{"compound": "Y2CrMoCSi2", "space_group": "Cm, monoclinic", "system": "W substitutional on Cr (WCr), 1 out of 4", "method": "BEEF-vdW", "density of states within about 0.4 eV of the Fermi energy [states/eV per atom]": 0.407}
{"compound": "InGaS2", "space_group": "I4/mcm, tetragonal", "method": "WC", "density of states within about 0.4 eV of the Fermi energy [states/eV per atom]": 0.121}
{"compound": "MgGa2", "space_group": "Fd-3m, cubic", "system": "neutral Ga vacancy (VGa), 48 atoms per supercell", "method": "HSE06", "density of states within about 0.4 eV of the Fermi energy [states/eV per atom]": 0.363}
{"compound": "TiRu3Al2", "space_group": "P4/mmm, tetragonal", "system": "neutral Ru-on-Al antisite defect (RuAl), 24 atoms per supercell", "method": "MVS", "density of states within about 0.4 eV of the Fermi energy [states/eV per atom]": 0.600}
{"compound": "Sc3Ir2Ga3", "space_group": "P31m, trigonal", "method": "PBEsol", "density of states within about 0.4 eV of the Fermi energy [states/eV per atom]": 0.608}
{"compound": "Mn3Co2Pt3Ni4", "space_group": "P4mm, tetragonal", "system": "Ag substitutional on Ni (AgNi) (next to 4 Mn, 4 Ni and 4 Pt), Ag doping level: 6.25%", "method": "PBEsol", "density of states within about 0.4 eV of the Fermi energy [states/eV per atom]": 1.241, "DOS spin polarization near EF [%]": 16.41, "total magnetization of the cell [Bohr magnetons]": 55.21, "highest spin moment of any atom [Bohr magnetons]": 3.354}
{"compound": "Sc2Pt4AlGe", "space_group": "Amm2, orthorhombic", "method": "vdW-DF-C09", "density of states within about 0.4 eV of the Fermi energy [states/eV per atom]": 0.320}
{"compound": "Ca2Cu3Ga", "space_group": "P63/mmc, hexagonal", "method": "r2SCAN", "density of states within about 0.4 eV of the Fermi energy [states/eV per atom]": 0.430}
{"compound": "Hf6ZrN7", "space_group": "C2/m, monoclinic", "system": "C substitutional on N (CN) (site 3 of 4), 1 out of 21", "method": "PBEsol", "density of states within about 0.4 eV of the Fermi energy [states/eV per atom]": 0.297}
{"compound": "TiNiC", "space_group": "P-62m, hexagonal", "system": "Si substitutional on C (SiC) (next to 3 Ni and 6 Ti), 1 out of 9", "method": "SOGGA", "density of states within about 0.4 eV of the Fermi energy [states/eV per atom]": 0.530}
{"compound": "Co5Ge3", "space_group": "P63/mcm, hexagonal", "method": "HSE06", "density of states within about 0.4 eV of the Fermi energy [states/eV per atom]": 0.214, "DOS spin polarization near EF [%]": -19.72, "highest spin moment of any atom [Bohr magnetons]": 1.615}
{"compound": "ZrCo3B2", "space_group": "R-3m, rhombohedral", "method": "OFR2", "density of states within about 0.4 eV of the Fermi energy [states/eV per atom]": 0.547}
{"compound": "Ta2Pt2Se5Te3", "space_group": "P3m1", "system": "Br substituting for Se (site 5 of 5), 1 in 20", "method": "r2SCAN+D3(BJ)-ATM", "density of states within about 0.4 eV of the Fermi energy [states/eV per atom]": 0.400}
{"compound": "Au3Ag3Ga", "space_group": "P63/m, hexagonal", "method": "r2SCAN", "density of states within about 0.4 eV of the Fermi energy [states/eV per atom]": 0.268}
{"compound": "FeCo2Pd3", "space_group": "Cm, monoclinic", "method": "PBEsol", "density of states within about 0.4 eV of the Fermi energy [states/eV per atom]": 1.105, "DOS spin polarization near EF [%]": -59.25, "highest spin moment of any atom [Bohr magnetons]": 2.802}
{"compound": "Sc4AsTe4", "space_group": "C2/m, monoclinic", "system": "neutral Te vacancy (VTe) (4-fold site), 27 atoms per supercell", "method": "rev-vdW-DF2", "density of states within about 0.4 eV of the Fermi energy [states/eV per atom]": 0.504}
{"compound": "TiRhCu", "space_group": "I4mm, tetragonal", "method": "PBEsol", "density of states within about 0.4 eV of the Fermi energy [states/eV per atom]": 0.582}
{"compound": "SrMgNiGa", "space_group": "R3m, rhombohedral", "system": "neutral Ni-on-Mg antisite defect (NiMg), 32 atoms per supercell", "method": "r2SCAN", "density of states within about 0.4 eV of the Fermi energy [states/eV per atom]": 0.610}
{"compound": "Pd3Ni5Ge4", "space_group": "Pm", "system": "Zn substituting for Pd (site 1 of 3), 1 in 6", "method": "HSE06", "density of states within about 0.4 eV of the Fermi energy [states/eV per atom]": 0.307}
{"compound": "WSTe", "space_group": "F-43m", "system": "Cl substituting for S, 1 in 16", "method": "vdW-DF2", "remark": "doubtful: the cells may differ in a second way, such as a distortion that only some of them made, so their differences needn't come from the stated change", "density of states within about 0.4 eV of the Fermi energy [states/eV per atom]": 0.656}
{"compound": "Hf4S5Se2Te", "space_group": "Cm, monoclinic", "system": "neutral Hf vacancy (VHf) (next to 3 S, 1 Se and 2 Te), 24 atoms per supercell", "method": "OFR2", "remark": "doubtful: the average over energy may be far from the value at the Fermi level itself, and can even change the other way", "density of states within about 0.4 eV of the Fermi energy [states/eV per atom]": 0.042}
{"compound": "Pt7Sn", "space_group": "Fm-3m", "method": "BEEF-vdW", "density of states within about 0.4 eV of the Fermi energy [states/eV per atom]": 0.997}
{"compound": "WRu3Ge4", "space_group": "R3, rhombohedral", "system": "neutral W vacancy (VW), 32 atoms per supercell", "method": "PBEsol", "density of states within about 0.4 eV of the Fermi energy [states/eV per atom]": 0.562}
{"compound": "Pt5Pd", "space_group": "P4/mmm, tetragonal", "system": "neutral B interstitial (B_i), 24 atoms per supercell", "method": "LDA (VWN)", "density of states within about 0.4 eV of the Fermi energy [states/eV per atom]": 1.420}